DFT results

r²SCAN+rVV10 run on Pca2_1 Hf₀.₅Zr₀.₅O₂ (010) slab in vacuum (12 cation layers), [001] polar axis, Hf and Zr on alternating atomic planes, pristine surfaces (remark: not checked against measurements; the k-mesh can miss a band edge) finished: two-surface average ionization energy (IE) = 7.39 eV, average electron affinity (EA) of the top and bottom surfaces = 3.21 eV, calculated band gap E_g (counting any surface states) = 4.19 eV
HSE06 on r²SCAN+rVV10 geometries run on a free-standing (011) film of 8 cation layers cut from polar orthorhombic (Pca21) HfO2, polar axis c, at -3% biaxial strain, bare (remark: this method missed its lab check; it may have no barrier to the lower form; only metastable; the k-mesh can miss a band edge) finished: E_vac − E_VBM(bulk) at the positive polar surface = 7.26 eV, ionisation energy from the bulk band edge (polarisation's negative face) = 8.93 eV
one-shot HSE06 on r²SCAN+rVV10 orbitals and geometries run on a free-standing (100) film of 12 cation layers cut from polar orthorhombic (Pca21) ZrO2, polar axis c, bare (remark: this method missed its lab check; the k-mesh can miss a band edge) finished: IE from the bulk valence band edge (two-face mean) = 8.54 eV
one-shot HSE06 on r²SCAN+rVV10 orbitals and geometries run on free-standing wurtzite (P6_3mc) ZnO(0001) slab with 4 cation layers, bare, faces named by its polarization as cut (remark: not checked against measurements; the film left that phase as it relaxed, and what it became depends on the search; the k-mesh can miss a band edge) finished: ionisation potential at the positive polar surface = 6.44 eV, ionisation potential at the negatively polarised face = 6.45 eV, EA of the positively polarized surface = 3.34 eV, electron affinity (EA) on the face with negative polarisation charge = 3.34 eV, calculated band gap E_g (counting any surface states) = 3.11 eV
r²SCAN+rVV10 run on 2-cation-layer CeO₂(100) slab (fluorite, Fm-3m) in vacuum, clean slab (remark: not checked against measurements; it may have no barrier to the lower form; only metastable; the k-mesh can miss a band edge) finished: ionization energy of the surface with the higher vacuum level = 6.49 eV, IE (lower-E_vac face) = 6.45 eV, higher-vacuum-level-side electron affinity = 4.43 eV, electron affinity (EA) on the lower-vacuum-level side = 4.40 eV, calculated band gap E_g (counting any surface states) = 2.05 eV
one-shot HSE06 on r²SCAN+rVV10 orbitals and geometries run on a free-standing (0001) film of 4 cation layers cut from hexagonal (P-3m1) La2O3, indexed on a 3.9 × 3.9 × 6.1 Å cell, at +2% biaxial strain, bare (remark: this method missed its lab check; the k-mesh can miss a band edge) finished: IE from the bulk valence band edge (two-face mean) = 5.99 eV
r²SCAN+rVV10 run on 8-cation-layer α-Al₂O₃(0001) slab (corundum, R3̄c) in vacuum, orientation referred to a 4.8 Å × 4.8 Å × 13.0 Å cell, in-plane strain ε_xx = ε_yy = +2%, uncovered faces (remark: not checked against measurements; the k-mesh can miss a band edge) finished: two-surface average ionization energy (IE) = 6.97 eV, average electron affinity (EA) of the top and bottom surfaces = 1.35 eV, calculated band gap E_g (counting any surface states) = 5.63 eV